Calculated properties

* Pb4FeRuTa2O12 [I4/mmm]: DFT (r2SCAN) magnetic moment per atom 0.30 μB/atom
* Cs3CoZn2F9 [P63/mmc]: PBE+U magnetic moment per atom 0.20 μB/atom
* CoNiCu2 [Pmm2]: DFT (PBEsol) magnetic moment per atom 0.50 μB/atom
* LiV2O4 [P21/m], ε_[001] = -1.5%, uniaxial: DFT (PBEsol) magnetic moment per atom 0.42 μB/atom
* HfZrVSe6, two-dimensional structure, biaxial in-plane strain ε = +0.5%: PW91 magnetic moment per atom 0.21 μB/atom
* Cu4GaNbO8 [I-4m2]: AM05 magnetic moment per atom 0.25 μB/atom
* CrTiCN [P4/mmm], ε_[100] = -3%, uniaxial: DFT (PBE) (remark: not the ground state) magnetic moment per atom 0.59 μB/atom
* α-MnSO4, (100) biaxial strain, ε∥ = +1.5%, ε⊥ = 0: DFT (PBE) magnetic moment per atom 0.83 μB/atom
* Gd3Pd5Ga [Imma]: PBE+U magnetic moment per atom 2.42 μB/atom
* NbWCo4 [F-43m], ε_[110] = -0.75%, uniaxial: DFT (PBEsol) magnetic moment per atom 0.12 μB/atom
* MnFe6Co [P4/mmm], (001) biaxial strain, ε = -1.5%: DFT (PBEsol) magnetic moment per atom 2.04 μB/atom
* CaCr2O4 [Pnma]: PBE+U magnetic moment per atom 0.00 μB/atom
* CoCu [R-3m], external pressure of 12 GPa: DFT (PBE) magnetic moment per atom 0.76 μB/atom
* Gd3In2Cu5Se8 [Cm]: PBE+U magnetic moment per atom 1.17 μB/atom
* Ba2LaIrO6 [Fm-3m]: PW91 magnetic moment per atom 0.20 μB/atom
* KCuCrN2 [P-4m2]: DFT (PBEsol) magnetic moment per atom 0.40 μB/atom